Relaxed structures from a DFT study of these cases:
- an O vacancy with added NH near the interface of amorphous HfO2 on amorphous Al2O3
- an O vacancy near the interface of amorphous HfO2 on amorphous Al2O3

They can include metastable forms and reference structures, such as a clean host or a free molecule. Learned potentials proposed many of the starting structures, and made any amorphous part.

A periodic cell (Al52HHf40NO157, charge +3, net moment 1 μB), relaxed in r2SCAN:
251
Lattice="11 0 0 0 11 0 0 0 23.3476" pbc="T T T"
Al 7.818 5.716 0.025
Al 3.34 7.161 0.046
O 0.787 4.508 0.162
Hf 0.088 6.543 0.272
Hf 1.219 9.489 0.344
Hf 4.71 2.284 0.456
O 9.692 3.075 0.53
O 3.802 5.447 0.535
O 2.451 0.154 0.559
O 7.134 7.244 0.624
Hf 8.19 1.835 0.835
Hf 4.529 9.992 1.005
Hf 8.088 8.926 1.087
O 1.774 7.6 1.191
O 10.072 8.216 1.157
O 4.439 7.825 1.36
O 8.611 10.969 1.478
O 7.499 4.966 1.618
O 0.999 1.921 1.683
O 6.337 9.812 1.8
Hf 5.391 5.804 1.853
O 4.444 1.123 2.022
O 5.083 3.739 1.967
O 10.217 5.633 2.035
Hf 0.078 3.743 2.146
O 0.912 9.848 2.361
O 7.107 1.763 2.668
O 3.475 9.919 2.725
Hf 2.349 0.69 2.751
O 1.695 4.392 2.974
Hf 2.926 7.985 3.107
Hf 10.696 8.309 3.138
O 8.454 9.019 3.17
Hf 8.467 5.261 3.361
O 3.952 6.273 3.355
Hf 7.384 10.862 3.361
O 9.553 3.467 3.539
O 6.612 6.454 3.507
Hf 5.291 2.599 3.667
O 1.206 7.146 3.698
O 3.477 1.788 4.127
O 9.447 6.969 4.184
O 7.078 3.962 4.35
O 1.247 0.816 4.434
O 8.952 0.513 4.503
Hf 2.601 5.112 4.525
O 4.504 4.209 4.583
Hf 7.483 7.938 4.734
O 6.339 9.726 4.721
Hf 8.381 2.475 5.018
O 10.793 9.121 4.98
O 3.218 8.389 5.06
O 6.435 1.548 5.191
Hf 10.751 0.069 5.467
O 1.868 3.485 5.501
Hf 5.773 5.54 5.529
O 7.801 6.018 5.69
O 5.762 7.541 5.876
Hf 2.598 1.594 6.037
O 1.406 6.051 6.021
Hf 4.658 9.264 6.031
O 4.148 0.226 6.142
O 10.304 2.047 6.148
O 10.107 5.104 6.114
Hf 10.55 7.189 6.081
O 8.573 8.618 6.235
O 3.885 5.603 6.652
O 4.265 2.757 6.842
O 1.42 10.992 6.831
O 8.153 3.155 6.881
Hf 0.683 4.132 6.974
Hf 5.635 1.25 7.211
O 0.921 8.199 7.315
O 6.33 5.011 7.447
Hf 8.44 5.096 7.435
O 9.91 10.619 7.429
O 7.706 0.818 7.579
Hf 2.581 6.961 7.577
Hf 7.928 9.827 7.618
O 5.881 10.1 7.713
O 1.635 2.429 7.816
O 9.588 6.939 7.853
O 3.709 8.681 7.866
Hf 9.446 1.763 8.028
Hf 4.657 4.182 8.22
O 10.123 3.785 8.359
O 1.51 5.359 8.4
Hf 0.69 9.942 8.352
O 3.97 0.858 8.792
O 5.911 2.609 8.811
O 3.989 6.052 9.289
O 0.047 0.809 9.373
O 8.428 9.242 9.415
Hf 4.325 9.933 9.437
O 8.424 5.469 9.508
Hf 2.159 1.67 9.638
O 3.274 3.529 9.615
O 2.151 10.363 9.762
Hf 9.409 7.319 9.863
O 1.968 7.399 9.874
O 0.037 8.606 9.943
O 8.944 2.162 9.951
O 5.851 8.468 10.046
Hf 2.222 5.194 10.268
Hf 9.735 4.06 10.362
O 5.839 0.004 10.496
O 0.927 3.663 10.514
Hf 5.359 2.049 10.693
Hf 4.687 7.09 10.9
O 5.356 4.074 11.031
O 10.567 5.975 10.966
Hf 7.259 9.664 11.097
O 3.622 8.814 11.16
Hf 10.167 0.899 11.28
O 3.564 1.524 11.273
Hf 1.496 8.946 11.426
O 8.427 7.869 11.546
H 7.806 3.218 11.557
O 1.192 1.414 11.684
N 8.04 4.203 11.71
O 8.247 0.307 11.771
O 3.166 6.059 11.934
O 10.152 2.816 12.073
O 6.184 6.496 12.135
O 10.916 10.114 12.085
Al 0.887 3.167 12.244
Al 6.331 4.734 12.251
O 6.374 2.065 12.598
Al 10.749 6.216 12.727
Al 2.677 1.191 12.774
O 1.058 7.455 12.838
Al 7.522 7.343 13.008
O 6.845 9.099 13.023
O 0.725 4.784 13.074
O 2.079 10.396 13.21
Al 8.05 1.329 13.299
O 2.242 2.902 13.398
O 9.05 6.12 13.475
O 4.187 0.607 13.643
O 9.795 0.782 13.65
Al 2.684 6.622 13.6
Al 0.276 10.678 13.85
O 6.606 4.563 13.985
O 3.521 8.181 13.987
Al 5.553 1.562 14.104
O 8.601 2.828 14.236
Al 8.368 4.561 14.208
Al 3.543 9.996 14.278
O 4.359 5.833 14.418
O 6.957 0.518 14.513
Al 1.51 4.101 14.685
Al 6.789 9.761 14.67
O 6.784 7.275 14.767
O 0.841 1.202 14.871
Al 10.198 2.129 14.888
Al 4.883 7.507 14.998
O 1.933 5.853 15.083
Al 5.295 4.569 15.162
O 10.768 9.661 15.208
O 10.769 3.87 15.329
O 5.15 9.474 15.303
O 5.157 2.758 15.399
O 8.176 9.231 15.637
O 3.047 10.805 15.789
O 8.427 5.187 15.9
Al 2.159 1.338 16.044
O 2.34 3.203 16.008
Al 8.156 7.422 15.969
O 9.933 7.123 16.188
O 9.612 1.251 16.307
Al 10.239 5.265 16.445
Al 9.312 10.443 16.363
Al 0.051 8.489 16.504
O 4.276 7.289 16.66
Al 2.275 6.28 16.813
O 5.793 4.899 16.886
Al 4.311 10.283 17.02
Al 5.462 2.333 17.17
O 1.609 7.937 17.155
O 7.207 2.835 17.349
Al 7.517 4.615 17.301
O 5.327 0.661 17.431
O 0.688 5.548 17.387
O 7.333 7.184 17.533
Al 8.484 1.648 17.569
O 10.343 9.719 17.64
O 7.997 10.983 17.602
O 2.495 1.543 17.745
Al 2.507 3.372 17.797
Al 5.559 7.595 17.823
O 3.144 5.159 17.899
O 9.585 4.434 18.032
O 5.487 9.299 18.037
O 2.942 10.073 18.213
O 4.396 3.158 18.408
Al 4.831 4.964 18.455
Al 2.112 8.66 18.706
Al 6.793 10.313 18.668
O 1.126 3.545 18.948
O 7.775 5.104 19.016
O 9.134 2.046 19.129
Al 0.198 5.099 19.098
O 5.301 6.536 19.168
Al 2.697 0.512 19.265
Al 8.069 7.135 19.258
Al 10.702 10.395 19.252
O 9.772 6.912 19.507
O 7.671 8.95 19.494
O 0.87 0.649 19.561
Al 8.895 3.77 19.667
O 0.687 9.008 19.693
O 3.094 7.935 19.945
O 1.161 6.29 19.996
O 6.701 0.463 20.093
Al 1.019 2.309 20.221
O 5.463 4.416 20.232
O 2.772 2.022 20.272
Al 4.028 3.207 20.398
O 9.473 10.801 20.42
Al 0.038 7.585 20.497
O 3.79 10.668 20.549
Al 8.276 1.253 20.557
O 10.31 4.258 20.585
Al 2.742 6.337 20.807
O 7.884 3.036 20.904
O 7.274 7.01 20.916
Al 5.748 6.095 20.993
O 3.068 4.557 21.114
Al 7.265 8.756 21.206
Al 3.998 8.913 21.154
Al 5.298 0.322 21.276
O 5.099 2.257 21.447
O 5.682 9.397 21.532
Al 6.427 3.487 21.684
O 4.36 6.979 21.725
O 0.498 2.417 21.923
O 0.118 8.101 22.2
Al 9.566 10.636 22.171
O 8.478 1.004 22.336
Al 10.412 3.876 22.389
O 6.449 5.117 22.402
O 1.979 6.342 22.446
O 8.42 9.297 22.436
O 9.475 5.546 22.743
O 3.144 8.967 22.793
Al 2.546 4.564 22.909
O 0.112 10.965 22.905
O 5.188 0.392 23.052
O 2.848 2.796 23.228
Al 1.367 1.541 23.293
O 6.645 2.735 23.334

A periodic cell (Al52HHf40NO157, charge +3, net moment 1 μB), relaxed in r2SCAN:
251
Lattice="11 0 0 0 11 0 0 0 23.3476" pbc="T T T"
O 6.611 2.738 -0.001
Al 7.837 5.709 -0.001
Al 3.389 7.113 0.065
O 0.795 4.486 0.162
Hf 0.113 6.528 0.24
Hf 1.21 9.474 0.37
O 2.437 0.143 0.546
Hf 4.696 2.252 0.479
O 9.684 3.083 0.539
O 3.83 5.389 0.555
O 7.181 7.239 0.589
Hf 8.181 1.841 0.826
Hf 4.559 9.967 0.997
O 10.125 8.202 1.139
Hf 8.149 8.901 1.078
O 1.734 7.583 1.288
O 4.478 7.715 1.416
O 8.613 10.967 1.43
O 7.529 4.95 1.601
O 0.984 1.904 1.676
Hf 5.473 5.728 1.838
O 6.362 9.754 1.768
O 4.47 1.05 2.031
O 5.08 3.692 2.058
O 10.303 5.684 2.061
Hf 0.11 3.737 2.152
O 0.868 9.855 2.361
Hf 2.295 0.618 2.729
O 7.093 1.729 2.651
O 3.438 9.839 2.653
O 1.719 4.342 3.018
Hf 3.1 7.879 3.131
Hf 10.873 8.105 3.088
O 8.521 9.007 3.134
Hf 7.431 10.826 3.312
Hf 8.492 5.264 3.381
O 6.686 6.506 3.44
O 9.564 3.475 3.532
O 4.138 6.117 3.517
Hf 5.282 2.462 3.683
O 1.419 6.971 3.781
O 3.422 1.729 4.083
O 9.545 6.949 4.181
O 7.057 3.97 4.304
O 1.204 0.788 4.417
O 8.961 0.487 4.459
Hf 2.522 5.134 4.607
O 4.432 4.05 4.741
Hf 7.583 7.975 4.709
O 6.4 9.739 4.69
O 10.934 9.007 4.911
Hf 8.408 2.45 5.01
O 3.344 8.418 5.001
O 6.458 1.558 5.199
Hf 5.789 5.614 5.382
Hf 10.733 10.959 5.434
O 1.827 3.492 5.56
O 7.865 6.013 5.572
O 5.902 7.586 5.883
Hf 2.541 1.506 5.996
O 4.164 0.219 6.09
O 10.269 1.951 6.097
Hf 10.612 7.182 6.125
Hf 4.729 9.276 6.063
O 10.19 5.106 6.185
O 1.423 6.038 6.199
O 8.671 8.66 6.197
O 3.977 5.776 6.549
O 4.255 2.762 6.629
O 1.389 10.907 6.784
O 8.237 3.18 6.858
Hf 0.811 4.149 7.149
Hf 5.661 1.253 7.234
O 6.337 4.935 7.215
Hf 8.446 5.127 7.345
O 0.976 8.174 7.405
O 9.911 10.611 7.414
O 7.737 0.837 7.53
Hf 7.946 9.841 7.594
Hf 2.638 6.993 7.719
O 5.929 10.144 7.673
O 1.604 2.329 7.79
O 9.609 6.981 7.856
O 3.785 8.705 7.882
Hf 9.49 1.765 8.002
Hf 4.604 4.29 8.02
O 2.264 4.983 8.349
Hf 0.641 9.93 8.382
O 10.17 3.816 8.462
O 3.991 0.869 8.643
O 5.93 2.701 8.757
O 10.977 0.828 9.375
O 8.277 5.575 9.375
O 8.397 9.287 9.411
O 3.601 3.185 9.509
O 4.663 5.672 9.546
Hf 4.26 10.048 9.486
Hf 2.091 1.667 9.659
O 2.094 10.434 9.681
O 2.565 7.018 9.783
O 8.83 2.131 9.898
Hf 9.377 7.359 9.871
O 0.077 8.562 9.969
O 5.748 8.6 10.065
H 6.911 3.994 10.215
Hf 9.362 4.073 10.348
O 5.809 0.12 10.449
O 1.312 3.609 10.533
Hf 2.84 4.9 10.453
Hf 5.17 2.133 10.621
Hf 4.491 7.272 10.856
O 10.316 5.89 10.975
N 7.332 4.173 11.139
Hf 7.189 9.723 11.079
O 3.475 1.251 11.206
O 3.482 9.038 11.224
Hf 10.08 0.963 11.269
O 8.303 7.885 11.512
Hf 1.39 8.98 11.504
O 4.527 3.905 11.647
O 1.076 1.425 11.718
O 8.188 0.339 11.779
O 10.09 2.981 11.923
O 3.181 6.144 12.075
O 5.982 6.513 12.107
O 10.831 10.15 12.094
Al 0.845 3.227 12.196
Al 5.915 4.737 12.265
O 6.301 2.135 12.549
Al 10.661 6.171 12.688
Al 2.596 1.189 12.759
O 0.94 7.456 12.816
Al 7.357 7.33 12.941
O 6.737 9.124 12.994
O 0.665 4.789 13.1
Al 7.952 1.433 13.235
O 1.977 10.432 13.257
O 2.153 2.884 13.403
O 8.925 6.059 13.385
O 9.767 0.92 13.571
O 4.103 0.652 13.662
Al 2.621 6.656 13.665
O 6.512 4.594 13.932
Al 0.193 10.754 13.852
Al 5.473 1.633 14.055
O 3.416 8.226 14.063
O 8.549 2.904 14.179
Al 8.248 4.611 14.223
Al 3.466 10.038 14.296
O 6.889 0.583 14.461
O 4.291 5.882 14.508
Al 6.722 9.826 14.625
Al 1.449 4.1 14.682
O 6.72 7.289 14.749
O 0.745 1.227 14.939
Al 10.123 2.186 14.887
Al 4.821 7.559 15.033
O 1.846 5.867 15.109
Al 5.245 4.607 15.174
O 10.668 9.707 15.188
O 5.104 9.519 15.308
O 5.108 2.803 15.393
O 10.716 3.891 15.364
O 8.089 9.276 15.62
O 2.984 10.823 15.815
O 8.361 5.216 15.904
Al 8.088 7.469 15.946
O 2.294 3.225 16.017
Al 2.101 1.358 16.058
O 9.873 7.157 16.153
O 9.479 1.276 16.258
Al 10.182 5.296 16.442
Al 9.241 10.466 16.35
Al 10.996 8.527 16.476
O 4.244 7.36 16.707
Al 2.188 6.293 16.826
O 5.75 4.933 16.898
Al 4.286 10.301 17.015
O 1.552 7.965 17.149
Al 5.399 2.364 17.155
Al 7.471 4.638 17.314
O 5.259 0.702 17.418
O 7.142 2.863 17.361
O 0.61 5.586 17.418
O 7.307 7.213 17.537
Al 8.404 1.661 17.564
O 10.292 9.749 17.623
O 7.952 10.989 17.624
O 2.447 1.564 17.76
Al 2.461 3.392 17.801
Al 5.539 7.629 17.848
O 3.088 5.195 17.907
O 9.517 4.444 18.028
O 5.469 9.334 18.067
O 2.929 10.08 18.23
O 4.343 3.193 18.414
Al 4.779 4.998 18.452
Al 2.091 8.668 18.702
Al 6.793 10.293 18.707
O 1.088 3.568 18.96
O 7.736 5.125 19.029
O 9.085 2.054 19.114
Al 0.141 5.118 19.12
O 5.278 6.554 19.187
Al 10.67 10.408 19.234
Al 2.67 0.518 19.267
Al 8.053 7.124 19.261
O 9.759 6.887 19.514
O 7.668 8.937 19.52
O 0.842 0.652 19.565
Al 8.849 3.772 19.664
O 0.647 9.011 19.669
O 1.129 6.274 20.047
O 3.047 7.939 19.976
O 6.676 0.456 20.11
Al 0.995 2.315 20.215
O 5.434 4.422 20.245
O 2.748 2.022 20.28
Al 4.003 3.209 20.392
O 9.45 10.818 20.412
Al 0.021 7.595 20.491
Al 8.249 1.26 20.55
O 10.265 4.24 20.589
O 3.754 10.658 20.582
Al 2.719 6.332 20.829
O 7.84 3.036 20.901
O 7.269 6.996 20.932
Al 5.74 6.089 20.995
O 3.042 4.55 21.13
Al 7.256 8.741 21.232
Al 3.978 8.906 21.176
Al 5.269 0.322 21.277
O 5.069 2.254 21.451
O 5.668 9.383 21.551
Al 6.389 3.486 21.69
O 4.354 6.964 21.738
O 0.484 2.409 21.922
O 0.151 8.093 22.191
Al 9.56 10.656 22.164
O 8.471 1.024 22.328
Al 10.406 3.859 22.389
O 6.436 5.113 22.421
O 8.441 9.296 22.423
O 2.005 6.337 22.498
O 9.494 5.535 22.743
Al 2.554 4.533 22.923
O 3.175 8.922 22.86
O 0.113 10.95 22.899
O 5.177 0.389 23.053
O 2.842 2.769 23.243
Al 1.348 1.518 23.283

A periodic cell (Al52HHf40NO157, charge +4), relaxed in r2SCAN:
251
Lattice="11 0 0 0 11 0 0 0 23.3476" pbc="T T T"
Al 3.331 7.145 0.038
O 0.778 4.497 0.138
Hf 0.092 6.541 0.191
Hf 1.216 9.46 0.365
Hf 4.72 2.287 0.453
O 9.702 3.085 0.516
O 2.454 0.13 0.588
O 3.786 5.435 0.553
O 7.16 7.287 0.573
Hf 8.209 1.843 0.814
Hf 4.569 9.981 0.991
O 10.159 8.243 1.148
Hf 8.159 8.922 1.094
O 1.78 7.562 1.205
O 4.455 7.806 1.352
O 7.526 5.008 1.521
O 8.634 10.976 1.484
O 0.988 1.893 1.675
Hf 5.421 5.791 1.797
O 6.377 9.792 1.798
O 4.477 1.134 2.026
O 5.125 3.745 1.973
O 10.283 5.697 2.04
Hf 0.119 3.734 2.095
O 1.004 9.748 2.422
Hf 2.364 0.655 2.735
O 7.16 1.779 2.708
O 3.564 9.918 2.744
O 1.752 4.333 2.944
Hf 3.007 7.981 3.085
Hf 10.812 8.109 3.134
Hf 8.496 5.26 3.243
O 8.52 8.988 3.169
Hf 7.447 10.857 3.313
O 4.062 6.281 3.401
O 9.589 3.481 3.493
O 6.705 6.478 3.485
Hf 5.286 2.595 3.675
O 1.368 6.979 3.704
O 3.466 1.775 4.11
O 9.489 6.904 4.23
O 7.139 4.02 4.325
O 1.235 0.8 4.408
O 8.971 0.518 4.512
Hf 2.564 5.161 4.48
O 4.486 4.193 4.588
Hf 7.543 7.957 4.737
O 6.461 9.782 4.764
Hf 8.413 2.494 4.979
O 10.86 9.018 4.955
O 3.222 8.397 5.061
O 6.444 1.645 5.249
Hf 5.766 5.592 5.407
Hf 10.759 10.988 5.414
O 1.864 3.509 5.507
O 7.802 6.095 5.806
O 5.796 7.603 5.812
Hf 2.58 1.569 5.993
Hf 4.684 9.316 5.975
O 4.162 0.263 6.133
O 1.33 6.045 6.094
O 10.344 2.02 6.163
O 10.083 5.084 6.24
Hf 10.406 7.145 6.194
O 8.657 8.562 6.301
O 3.956 5.776 6.576
O 4.216 2.721 6.784
O 1.42 10.954 6.789
O 8.213 3.129 6.88
Hf 0.758 4.132 7.008
Hf 5.652 1.309 7.237
O 6.24 4.85 7.264
Hf 8.319 5.045 7.431
O 0.799 8.148 7.436
O 9.9 10.63 7.393
Hf 2.595 7.056 7.487
O 7.712 0.841 7.647
Hf 7.902 9.854 7.594
O 5.878 10.146 7.67
O 3.68 8.796 7.773
O 1.68 2.402 7.865
Hf 9.474 1.756 8.016
Hf 4.514 4.198 8.053
O 9.457 6.778 8.072
O 2.187 5.052 8.266
Hf 0.669 9.996 8.338
O 10.179 3.822 8.435
O 4.004 0.936 8.795
O 5.878 2.725 8.866
O 10.976 0.819 9.392
O 8.425 9.305 9.397
Hf 4.284 10.016 9.375
O 2.771 7.055 9.605
Hf 2.169 1.648 9.681
O 7.981 5.149 9.678
O 4.942 5.655 9.659
O 2.133 10.478 9.685
O 3.565 3.412 9.877
Hf 9.565 7.56 9.916
O 8.885 2.218 9.969
O 5.745 8.588 9.986
O 0.189 8.657 9.992
Hf 9.68 4.068 10.332
Hf 2.513 5.078 10.289
O 5.875 0.073 10.394
O 0.979 3.805 10.49
Al 6.456 5.32 10.545
Hf 5.323 1.978 10.733
O 10.395 5.99 10.924
Hf 4.475 7.321 10.908
Hf 7.206 9.659 11.088
O 3.534 9.089 11.209
Hf 10.095 0.993 11.306
O 3.555 1.349 11.324
O 8.466 7.924 11.546
O 5.857 3.99 11.569
Hf 1.472 9.123 11.556
O 1.141 1.518 11.676
O 8.237 0.264 11.763
O 6.239 6.593 11.763
O 10.095 3.009 12.039
O 3.213 6.014 11.981
O 10.857 10.208 12.091
Al 0.87 3.28 12.216
N 7.038 4.086 12.378
O 6.273 1.756 12.706
H 7.008 3.094 12.697
Al 10.764 6.262 12.66
O 1.054 7.509 12.728
Al 2.635 1.256 12.835
Al 7.465 7.227 12.926
O 6.764 9.043 12.965
O 0.763 4.877 13.053
O 1.993 10.44 13.208
Al 7.96 1.214 13.337
O 2.211 2.97 13.37
O 9.104 6.094 13.379
O 9.778 0.871 13.586
O 6.842 4.801 13.642
Al 2.742 6.575 13.619
O 4.045 0.647 13.806
Al 0.214 10.738 13.875
O 3.463 8.19 13.95
O 8.497 2.807 14.231
Al 8.624 4.563 14.243
Al 3.442 9.985 14.282
Al 5.503 1.37 14.439
O 4.436 5.931 14.38
O 7.029 0.37 14.594
Al 1.492 4.121 14.681
O 6.774 7.282 14.716
Al 6.792 9.623 14.653
O 0.8 1.242 14.855
Al 10.129 2.143 14.882
Al 5.501 4.722 14.985
Al 4.85 7.576 15.018
O 1.988 5.84 15.085
O 5.303 2.995 15.178
O 10.629 3.953 15.182
O 5.106 9.464 15.241
O 10.711 9.679 15.182
O 8.167 9.165 15.659
O 2.827 10.631 15.805
O 8.374 5.283 15.861
O 2.253 3.167 16.001
Al 8.161 7.358 15.971
Al 2.123 1.283 16.054
O 9.959 7.118 16.175
O 9.569 1.234 16.281
Al 9.245 10.428 16.365
O 5.134 0.892 16.503
Al 10.224 5.273 16.494
Al 0.044 8.508 16.486
O 4.313 7.381 16.695
O 5.861 4.915 16.814
Al 2.27 6.277 16.831
Al 4.304 10.35 16.896
Al 5.473 2.536 16.956
O 1.611 7.95 17.134
O 7.216 2.853 17.309
Al 7.611 4.649 17.368
O 0.719 5.517 17.353
O 7.329 7.226 17.537
Al 8.474 1.67 17.569
O 10.322 9.735 17.618
O 7.97 10.997 17.631
O 2.531 1.512 17.738
Al 2.553 3.36 17.773
O 9.569 4.374 17.919
O 3.191 5.174 17.885
Al 5.593 7.729 17.854
O 5.575 9.501 17.963
O 3.047 10.079 18.227
O 4.439 3.154 18.312
Al 4.906 5.008 18.412
Al 2.149 8.679 18.672
Al 6.966 10.204 18.793
O 1.18 3.53 18.927
Al 0.19 5.035 19.046
O 9.105 2.071 19.128
O 7.614 5.125 19.086
O 5.33 6.617 19.176
Al 10.708 10.392 19.226
Al 2.701 0.5 19.276
Al 8.008 6.955 19.31
O 9.737 6.867 19.498
O 0.876 0.64 19.553
Al 8.835 3.849 19.602
O 7.649 8.811 19.59
O 0.691 8.995 19.637
O 3.073 7.932 19.949
O 1.141 6.255 19.96
O 6.712 0.446 20.098
Al 1.023 2.313 20.2
O 5.361 4.435 20.222
O 2.783 2.011 20.261
Al 4.002 3.224 20.4
Al 0.025 7.565 20.428
O 9.456 10.791 20.378
O 10.303 4.22 20.533
Al 8.284 1.296 20.552
O 3.787 10.654 20.581
Al 2.708 6.317 20.787
O 7.881 3.068 20.909
Al 5.709 6.078 20.978
O 3.007 4.535 21.135
O 7.292 6.925 21.072
Al 3.985 8.893 21.168
Al 5.3 0.311 21.279
Al 7.258 8.669 21.31
O 5.089 2.254 21.436
O 5.679 9.37 21.571
Al 6.405 3.481 21.667
O 4.333 6.969 21.728
O 0.502 2.4 21.909
O 0.11 8.087 22.145
Al 9.593 10.633 22.126
O 8.523 1.014 22.324
Al 10.4 3.856 22.337
O 6.339 5.084 22.434
O 1.967 6.34 22.441
O 8.452 9.306 22.45
O 9.475 5.534 22.706
O 3.133 8.954 22.814
Al 2.537 4.546 22.907
O 0.132 10.943 22.897
O 5.199 0.396 23.055
O 2.845 2.777 23.245
Al 7.785 5.771 23.227
Al 1.367 1.516 23.279
O 6.656 2.713 23.324
